DFT results

Compound, Case, Method, Remark, Vertical CTL (0 → -1) referenced to the Ge VBM [eV], Ionic relaxation energy in charge state -1 after a vertical transition from charge state 0 [eV], ΔQ between the relaxed geometries of charge states 0 and -1 [amu^½ Å]
a Ge dangling bond (backed by three Ge) near the interface of HfO2 on Ge(001), "0.6 Å into the Ge from interface 2, the lower (001) face of Ge against HfO2", DFT-HSE06, one site in one model; one charge is only metastable; this method failed its lab check on Si and SiC, 0.49, 0.52, 5.4